Formula & Symmetry & Method & Remark & Result \\
\hline
BaCa$_2$LaNi & P4/mmm & MACE-MPA-0 (machine-learned potential) & - & elastic constant C$_{44}$ 14.32 GPa; Hill-averaged Poisson ratio 0.287; polycrystalline P-wave velocity 3.176 km/s; v$_t$ (polycrystal) 1.736 km/s; Debye temperature Θ$_D$ from the average sound velocity 172.8 K \\
InGa$_4$N$_5$ & R3m & PET-MAD-S 1.6+D3(BJ) (machine-learned potential) & - & elastic constant C$_{44}$ 75.25 GPa; Hill-averaged Poisson ratio 0.281; calculated Vickers hardness (empirical relation) 13.85 GPa; polycrystalline P-wave velocity 6.875 km/s; v$_t$ (polycrystal) 3.792 km/s; Debye temperature Θ$_D$ from the average sound velocity 548.4 K \\
TaNbNi$_2$ & P4/mmm & PET-OMat-S (machine-learned potential) & - & elastic constant C$_{44}$ 98.84 GPa; Hill-averaged Poisson ratio 0.373 \\
Cu$_2$AgB & R3m & PET-OMat-S (machine-learned potential) & - & elastic constant C$_{44}$ 36.11 GPa; Hill-averaged Poisson ratio 0.414; polycrystalline P-wave velocity 4.199 km/s; v$_t$ (polycrystal) 1.608 km/s; Debye temperature Θ$_D$ from the average sound velocity 235.4 K \\
PtAu$_2$Al & I$\bar{4}$m2 & EAM (force field) & doubtful: the cell is unstable against strain in DFT & elastic constant C$_{44}$ 44.60 GPa; Hill-averaged Poisson ratio 0.406; polycrystalline P-wave velocity 3.666 km/s; v$_t$ (polycrystal) 1.461 km/s; Debye temperature Θ$_D$ from the average sound velocity 195.3 K \\
AlSc$_2$Hf & P4/mmm & PET-MAD-S 1.6 (machine-learned potential) & - & elastic constant C$_{44}$ 79.99 GPa; Hill-averaged Poisson ratio 0.215; polycrystalline P-wave velocity 4.936 km/s; v$_t$ (polycrystal) 2.974 km/s; Debye temperature Θ$_D$ from the average sound velocity 352.3 K \\
NiAgIn$_4$ & P4/mmm & PET-OMat-S (machine-learned potential) & - & elastic constant C$_{44}$ 27.38 GPa; Hill-averaged Poisson ratio 0.292; polycrystalline P-wave velocity 3.361 km/s; v$_t$ (polycrystal) 1.820 km/s; Debye temperature Θ$_D$ from the average sound velocity 214.2 K \\
BaCdO2 & R-3m & PET-OMAD-S (machine-learned potential) & - & elastic constant C$_{44}$ 36.02 GPa; Hill-averaged Poisson ratio 0.398; polycrystalline P-wave velocity 4.125 km/s; v$_t$ (polycrystal) 1.696 km/s; Debye temperature Θ$_D$ from the average sound velocity 225.5 K \\
Mg$_2$ZrN$_2$ & P$\bar{3}$m1 & PET-OMAD-S (machine-learned potential) & - & elastic constant C$_{44}$ 8.71 GPa; Hill-averaged Poisson ratio 0.325 \\
LiZn$_2$GaO$_4$ & I$\bar{4}$2m & PET-MAD-S 1.6 (machine-learned potential) & - & elastic constant C$_{44}$ 73.88 GPa; Hill-averaged Poisson ratio 0.337; polycrystalline P-wave velocity 5.929 km/s; v$_t$ (polycrystal) 2.940 km/s; Debye temperature Θ$_D$ from the average sound velocity 438.1 K \\
Fr$_2$KScBr$_2$Cl$_4$ & I4/mmm & PET-MAD-S 1.6 (machine-learned potential) & - & elastic constant C$_{44}$ 1.50 GPa; Hill-averaged Poisson ratio 0.353 \\
ZrAgAl & P$\bar{6}$m2 & PET-OMAD-S (machine-learned potential) & - & elastic constant C$_{44}$ 54.07 GPa; Hill-averaged Poisson ratio 0.309; polycrystalline P-wave velocity 4.882 km/s; v$_t$ (polycrystal) 2.565 km/s; Debye temperature Θ$_D$ from the average sound velocity 325.1 K \\
LiAg$_3$TiSe$_4$ & P$\bar{4}$3m & PBEsol & - & elastic constant C$_{44}$ 10.13 GPa; Hill-averaged Poisson ratio 0.336; polycrystalline P-wave velocity 3.160 km/s; v$_t$ (polycrystal) 1.569 km/s; Debye temperature Θ$_D$ from the average sound velocity 180.7 K \\
LaNi2Sn & R-3m & SevenNet-l3i5 (machine-learned potential) & - & elastic constant C$_{44}$ 22.50 GPa; Hill-averaged Poisson ratio 0.352; polycrystalline P-wave velocity 4.020 km/s; v$_t$ (polycrystal) 1.922 km/s; Debye temperature Θ$_D$ from the average sound velocity 236.6 K \\
Pt$_2$CuZn$_5$ & I4/mmm & MACE-MPA-0 (machine-learned potential) & - & elastic constant C$_{44}$ 58.06 GPa; Hill-averaged Poisson ratio 0.354; polycrystalline P-wave velocity 4.086 km/s; v$_t$ (polycrystal) 1.941 km/s; Debye temperature Θ$_D$ from the average sound velocity 269.1 K \\
Hg$_6$SSe$_4$Te & P3m1 & PET-MAD-S 1.6 (machine-learned potential) & - & elastic constant C$_{44}$ 10.98 GPa; Hill-averaged Poisson ratio 0.367; polycrystalline P-wave velocity 2.866 km/s; v$_t$ (polycrystal) 1.313 km/s; Debye temperature Θ$_D$ from the average sound velocity 141.6 K \\